Simulation summary

When half-Heusler LiInSn (space group F-43m) is calculated with optB88-vdW, the bulk modulus K is 32 GPa.
We ran MACE-MPA-0 (machine-learned potential) on Hg3Zn2CdS3Se3 (space group Cm) and found that its bulk modulus K is 47 GPa.
We ran PBEsol on CoPtNi2Si4 (space group I4mm) and found that its bulk modulus K is 179 GPa.
When orthorhombic PbSi4 (space group Imm2) is calculated with PBEsol, the bulk modulus K is 72 GPa.
We ran PET-OMat-S (machine-learned potential) on TiV4W (space group F-43m) and found that its bulk modulus K is 180 GPa.
When MnFeGa (space group Pnma) is calculated with r2SCAN, the bulk modulus K is 125 GPa.
We ran HSE06 on rhombohedral Hf2V2C3N (space group R-3m) and found that its bulk modulus K is 287 GPa.
We ran PBEsol on rhombohedral MgHg2ZnS4 (space group R3m) and found that its bulk modulus K is 63 GPa.
We ran PBEsol on Ag2CuAl9 (space group C2/m) and found that its bulk modulus K is 95 GPa.
We ran MACE-MPA-0 (machine-learned potential) on orthorhombic MoMn2AlB4 (space group Pmmm) and found that its bulk modulus K is 219 GPa.
We ran r2SCAN on trigonal CoNi3Cu2 (space group P-3m1) and found that its bulk modulus K is 196 GPa.
When monoclinic BeHgZn3Se5 (space group C2) (C2 chemical order, 50% hetero-pairs) is calculated with PET-OMat-S (machine-learned potential), the bulk modulus K is 55 GPa.